We ran r2SCAN on r2SCAN+rVV10 geometries on a Hf atom (in C12H27HfO3; bonded to 3 O, and to 2 O of the surface) of the adsorbed product of the step O-H* + Hf(OtBu)4 → O-Hf(OtBu)3* + tBuOH on hydroxyl-covered monoclinic HfO2(-111) with OH densities of 2.3 nm⁻² (terminal) and 2.3 nm⁻² (bridging) (coverage 0.76 per nm²) (remark: the product may have lower forms) and found that its ground-state partial charge on Hf from Bader analysis is 2.54 e, its final-state Bader charge of Hf, including the core-hole charge is 2.67 e and its change in adsorbate Bader electron population from the ground state to the core-hole state (overestimates electron transfer) is 0.39.